DFT results

DFT (PBE) predicts that Al substituting for Si in orthorhombic PtSi in Pnma (1 in 16) has a density of states within about 0.4 eV of the Fermi energy of 0.252 states/eV per atom.
HSE06@PBE gives the (10-10) surface of hexagonal InGaO3 in P63/mmc (8.6 Å film) a calculated E_g (direct) of 2.814 eV. Experiment gives bulk InGaO3 (β-Ga2O3 type, C2/m) a band gap of 3.3 eV (approximate).
DFT (PBEsol) gives ordered MgS0.8Se0.2(11-20) surface in R3m (8.1 Å film) a mean nearest-neighbor separation of 2.400 angstrom, a slab thickness d between the centres of the outermost atoms of 6.733 angstrom and a closest atom–atom distance of 2.362 angstrom.
DFT (PBEsol) predicts that SrAs in P-62m has a unit-cell parameter a of 8.247 angstrom, a cell parameter along the c axis of 6.112 angstrom, a crystal density of 4.499 g cm⁻³, a mean nearest-neighbor separation of 2.846 angstrom and a closest atom–atom distance of 2.507 angstrom.
DFT (PBE) gives In2GaAlAs4 in R3m a calculated energy of the lowest unoccupied state relative to the highest occupied state of 0.073 eV.
SCAN gives the (11-20) surface of C2Si in P3m1 (8.8 Å film) a valence band maximum below the vacuum level of 5.04 eV.
r2SCAN+SOC gives Hf substituting for Ti in TiB in Pnma (1 in 16) (remark: doubtful: it includes the strain energy of another functional's geometry) an energy of substitution of 0.50 eV.
PBE+D3(BJ) gives the point defect I_Te in InGaSeTe in R3m (1 in 7) an energy of substitution of 0.62 eV.
DFT (PBEsol) gives SrGa4(100) surface in I4/mmm (6.6 Å film) a work function Φ of 3.97 eV.
DFT (PBEsol) gives a neutral O vacancy (3-fold site) in SnSiO4 in Cmmm (24-atom cell) a maximum atomic displacement in the host lattice of 0.239 angstrom.
SevenNet-l3i5 (machine-learned potential) predicts that Li2BiSbO6 in R3 has a bulk modulus B of 68 GPa.
PET-OMat-S (machine-learned potential) gives Ga2Al4As3Sb3 in Pm an isotropic shear modulus μ (Hill approximation) of 31.97 GPa, a modulus of elasticity (Hill average) of 80.04 GPa, a Voigt-Reuss-Hill Poisson ratio ν_VRH of 0.252, a theoretical Vickers hardness (H_v, empirical model) of 4.827 GPa, a longitudinal acoustic velocity (polycrystalline average) of 4.723 km s⁻¹ and a speed of sound (shear waves, polycrystal) of 2.720 km s⁻¹.
r2SCAN+D3(BJ)-ATM predicts that Cs6InAs3 in P21/m (remark: doubtful) has a m_h* (harmonic average over directions) of 1.795 m₀.
DFT (PBE) gives HfTiSi2 in P21/m (under +3% of biaxial strain in the (100) plane (on the ordered crystal's own axes)) a unit-cell parameter a of 5.056 angstrom, a cell length b of 3.830 angstrom and a cell parameter along the c axis of 6.963 angstrom.
BLYP gives ordered In0.5Ga0.5As(11-20) surface in P3m1 (8.3 Å film) an electron affinity (EA) of 3.52 eV.
DFT (PBEsol) predicts that the (10-10) surface of NiAs-type MgTe in P63/mmc (18.1 Å film) has an electron affinity (EA) of 4.50 eV.